With DFT-r2SCAN, we obtain for Sc at the Zr position (Sc_Zr) in Zr₂FeAgF₁₁ in No. 12 (1 in 4) a calculated E_LUMO − E_HOMO of 0.000 eV.
With DFT-HSE06, we obtain for a (001) slab of Mo₂Ta₅ (about 14 Å thick ({310} on the underlying cubic axes), with V for the outermost Ta) a work function φ of 3.77 eV.
Calculations on Ge at the As position (Ge_As) in chromium diarsenide in No. 34 (1 in 24) with DFT-PBEsol yield a net spin magnetic moment per cell of 0.926 μ_B and a maximum local spin moment of 2.466 μ_B.
With DFT-r2SCAN, we obtain for Ga at the Mg position (Ga_Mg) in TiMg₆O₈ in No. 225 (4.17% Ga) a calculated maximum gap around the Fermi energy of 3.890 eV and a calculated E_LUMO − E_HOMO of 0.000 eV.
Calculations on SnGe₇ in No. 146 with DFT-HSE06 yield a density of states N(E) averaged over approximately EF ± 0.4 eV of 0.169 states/eV per atom.
With DFT-PBEsol, we obtain for a neutral Ni vacancy in Hf2NiSi2 in C2/m (30-atom cell, from the pure elements) a formation energy of 2.06 eV.
With DFT-HSE06, we obtain for Ta substituting for Mg in antifluorite Mg2Ge in Fm-3m (1 in 32) (remark: doubtful: the moment doesn't fit the electron count, so bands are partly filled on this k-mesh) a calculated E_LUMO − E_HOMO of 0.000 eV, a net spin magnetic moment per cell of 2.25 μ_B and a maximum local spin moment of 1.038 μ_B.
Calculations on tungsten triselenide in No. 11 with r²SCAN+rVV10 yield a density of states N(E) averaged over approximately EF ± 0.4 eV of 0.352 states/eV per atom.
With DFT-r2SCAN, we obtain for Al₃Au₂IrHf₃ in No. 189 a density of states N(E) averaged over approximately EF ± 0.2 eV of 0.442 states/eV per atom.
With DFT (LDA), we obtain for the (101̄0) facet of Ca₂SrO₃ in No. 164 (12.0 Å film) (remark: doubtful: it includes the strain energy of another functional's geometry) a surface energy σ of 1.92 J m⁻².
Calculations on Cd₃BeS₄ in No. 121 with DFT-r2SCAN yield a volume of 22.1 Å3/atom.
With DFT-PBEsol, we obtain for Sr at the Ba position (Sr_Ba) in melilite-type CoBa₂Si₂O₇ (25% Sr) a calculated maximum gap around the Fermi energy of 0.557 eV and a calculated E_LUMO − E_HOMO of 0.557 eV.
With DFT (LDA), we obtain for Cl at the Te position (Cl_Te) in half-Heusler FeTiTe (1 in 16) (remark: doubtful) a net spin magnetic moment per cell of 0.264 μ_B and a maximum local spin moment of 0.030 μ_B.
Calculations on IrMg₄Ca in No. 51 with DFT-r2SCAN yield a density of states N(E) averaged over approximately EF ± 0.4 eV of 0.475 states/eV per atom.
With DFT-HSE06, we obtain for the (100) facet of AlIn₂PSb₂ in No. 119 (4.4 Å film) a calculated band gap of 1.49 eV.
With HSE12s, we obtain for the (100) facet of V₂WO₆ in No. 136 (9.3 Å film) (remark: doubtful: the run may have ended in a false, metastable or unconverged electronic or spin state) a maximum local spin moment of 1.623 μ_B.
With DFT-PBEsol, we obtain for S substituting for N (site 3 of 7) in YSc5InN7 in Cm (1 in 28) a substitution energy E_sub of 0.61 eV.
With DFT-PBEsol, we obtain for the (110) facet of AlRhRuSi in No. 216 (4.2 Å film) (remark: doubtful) a density of states N(E) averaged over approximately EF ± 0.2 eV of 0.753 states/eV per atom.
Calculations on the (100) facet of ZnHgSeTe in No. 31 (8.5 Å film) with DFT-HSE06 yield an IP of 5.78 eV.
Calculations on Zn substituting for V in tetragonal LaVO4 in I41/amd (1 in 6) with DFT-r2SCAN yield a net spin magnetic moment per cell of 3 μ_B and a maximum local spin moment of 0.579 μ_B.
With PET-OMat-S (machine-learned potential), we obtain for InPtSr in No. 198 a bulk modulus K of 47 GPa.
Calculations on Ga₂SiS in No. 122 with DFT-PBEsol yield a calculated band gap of 1.27 eV.
Calculations on Ga₂Rh₄Mg₅ in No. 2 with DFT-r2SCAN yield a volume of 16.1 Å3/atom.
With SOGGA, we obtain for Ti2Co3Ir3 in R-3m an enthalpy of formation of -0.47 eV atom⁻¹.
Calculations on a neutral vacancy on the Al sublattice (V_Al) (14-fold site) in Al₂CuIr in No. 67 (32-atom cell, from the pure elements) with DFT-HSE06 (remark: doubtful: it includes the strain energy of another functional's geometry) yield a formation energy of 3.14 eV.
With SevenNet-0 (machine-learned potential), we obtain for a neutral Sn-on-Si antisite (Sn_Si) (next to 4 Ge) in SnSi₇C₂Ge₆ in No. 44 (32-atom cell, from the pure elements) (remark: doubtful: it relaxed to a cell whose proportions differ from the given one's by over 8%) a formation energy of 0.69 eV.
With MVS, we obtain for the (010) facet of LaO₂ in No. 12 (4.1 Å film) a calculated band gap of 3.66 eV.
Calculations on Rb substituting for K in KNaSr2Cl6 in R3 (1 in 4) with DFT-HSE06 yield a calculated maximum gap around the Fermi energy of 6.662 eV and a calculated E_LUMO − E_HOMO of 6.662 eV.
Calculations on GaPd₂La in No. 166 with OFR2 yield a density of states N(E) averaged over approximately EF ± 0.2 eV of 0.532 states/eV per atom and a ⟨vF⟩ of 5.270 10⁵ m/s.
Calculations on Al₄Se₅S in No. 8 with HLE16 yield a hole effective mass mh* harmonically averaged over directions of 1.577 mₑ.
Calculations on a neutral Se-on-Ni antisite (Se_Ni) (10-fold site) in a sheet of AlNi₅Se₂ (32-atom cell) with SCAN+rVV10 (remark: doubtful) yield a work function φ of 4.82 eV.
With DFT-PBEsol, we obtain for Ir₄La₂AsP₃ in No. 115 a density of states N(E) averaged over approximately EF ± 0.4 eV of 0.456 states/eV per atom.